formula & symmetry & method & result \\
\hline
tetragonal MgRb2Br4 & I4/mmm & r²SCAN+rVV10 & crystal density 3.66 g/cm^3; formation energy ΔEcp relative to the most competing phases 8 meV atom⁻¹; cohesive energy (E_coh) 3.23 eV/atom \\
CsCl-type CoSc & - & GGA-PBE & maximum magnetic moment on an individual atom 0.46 Bohr magnetons; Js 0.00 T; abs(P(EF)) 0.0 %; lowest energy among non-FM spin configurations, referenced to FM -5.1 meV per magnetic atom \\